crystal & symmetry & system & method & result \\
\hline
Bi4TiSi2O12 & I-42d, No. 122 & - & G0W0 with spin-orbit coupling & computed VBM–CBM gap 5.40 eV \\
Ga10Se13 & R3 & - & HSE06 & computed VBM–CBM gap 2.43 eV \\
LiIn5Se4S4 & F-43m, No. 216 & - & r2SCAN+rVV10 & B0 63 GPa \\
Pb12Ti11TcO35Cl & P4mm & - & r2SCAN & E_f -2.41 eV atom⁻¹ \\
TaW2Co2NiB3 & Pnma, No. 62 & - & r2SCAN & E_f -0.47 eV atom⁻¹ \\
BiInS3 & P321, No. 150 & - & r2SCAN+rVV10 & volume 25.2 Å³ per atom \\
Sc8Ag4Ga3Sn & P4/mmm & - & r2SCAN & net magnetization 0.00 μB/atom \\
Cu2Ta3HS6 & P63/mcm, No. 193 & face: (0 0 1) & a learned potential, on slabs that it relaxed and DFT didn't & area-weighted surface energy of the Wulff shape (MLIP-relaxed slabs, no DFT relaxation) 0.81 J m-2; Wulff area fraction of the main facet family from slabs relaxed with a machine-learning potential but not with DFT 74 %; Wulff shape flatness (MLIP-relaxed slabs, no DFT relaxation) 1.47; Wulff shape elongation (MLIP-relaxed slabs, no DFT relaxation) 1; ECS sphericity from MLFF-relaxed slabs without DFT relaxation 0.91; Wulff area fraction of {001} from slabs relaxed with a machine-learned potential and not with DFT 20 % \\